[r2SCAN meta-GGA] B4ScW (Immm, no. 71): shear modulus μ = 231 GPa, Young's modulus (Y) = 539 GPa
[r2SCAN meta-GGA] PtS2Ta (P63/mmc, no. 194): shear modulus μ = 66 GPa, Young's modulus (Y) = 172 GPa
[GGA-PBE] K2O6SbTa (Fm-3m, no. 225): shear modulus μ = 116 GPa, Young's modulus (Y) = 283 GPa
[r2SCAN meta-GGA] CoNb4Si (P4/mcc, no. 124): shear modulus μ = 108.1 GPa, Young's modulus (Y) = 275 GPa
[r2SCAN meta-GGA] Pt2RbS3 (R-3m, no. 166): shear modulus μ = 16.9 GPa, Young's modulus (Y) = 44 GPa
[r2SCAN meta-GGA] Gd2RhTl8 (P4/mmm, no. 123): shear modulus μ = 23.6 GPa, Young's modulus (Y) = 62 GPa
[GGA-PBE] Fe2SiV (Fm-3m, no. 225): shear modulus μ = 104 GPa, Young's modulus (Y) = 272 GPa
[r2SCAN meta-GGA] LiScSi (P-62m): shear modulus μ = 58 GPa, Young's modulus (Y) = 136 GPa